| Formula | Symmetry | System | Method | Remark | Result |
|---|---|---|---|---|---|
| Pd2Si | P-62m, No. 189 | He_{i} migration | RPBE on rescaled r2SCAN geometries | not checked against measurements | migration barrier for diffusion within the (001) plane (without zero-point energy) 1.72 eV; migration barrier for diffusion within the (001) plane (with zero-point energy from r2SCAN) 1.73 eV |
| Hf | P63/mmc | Cl migration by the interstitial mechanism | r²SCAN | not checked against measurements | migration barrier for diffusion within the (001) plane (without zero-point energy) 2.08 eV; migration barrier for diffusion within the (001) plane (with zero-point energy) 2.05 eV |
| MoSi2 | I4/mmm, No. 139 | F_{i} migration | RPBE on rescaled r2SCAN geometries | not checked against measurements | migration barrier for diffusion within the (001) plane (without zero-point energy) 0.41 eV; migration barrier for diffusion within the (001) plane (with zero-point energy from r2SCAN) 0.39 eV |
| Ti | P63/mmc, No. 194 | P_{i} migration | PBEsol on rescaled r2SCAN geometries | not checked against measurements; reaching this path from the most stable site may cost more | migration barrier for diffusion within the (001) plane (without zero-point energy) 0.48 eV; migration barrier for diffusion within the (001) plane (with zero-point energy from r2SCAN) 0.45 eV |